Calculations on CuFeAsO6 (C2/c) with r2SCAN+U yield a formation energy of -1.08 eV/atom.

With r2SCAN+rVV10, we obtain for Rb$_{3}$Pb$_{2}$NpSe$_{6}$ (C2/m) a formation energy of -1.21 eV/atom.

Calculations on Ta$_{4}$Nb$_{5}$W$_{2}$ (P$\bar{1}$) with r²SCAN yield a formation energy of -0.02 eV/atom.

With r2SCAN+rVV10, we obtain for KSrPmBr$_{6}$ (P$\bar{3}$1c) a formation energy of -2.18 eV/atom.

Calculations on HfPdGa$_{2}$ (Cmcm) with r²SCAN yield a formation energy of -0.63 eV/atom.

With r²SCAN, we obtain for Rb$_{2}$PuAs$_{2}$O$_{6}$ (C2/m) a formation energy of -2.12 eV/atom.

With r²SCAN, we obtain for TaMoB$_{2}$ (Amm2) a formation energy of -0.71 eV/atom.

With r²SCAN, we obtain for Ni$_{7}$IrZn$_{4}$ (P$\bar{1}$) a formation energy of -0.13 eV/atom.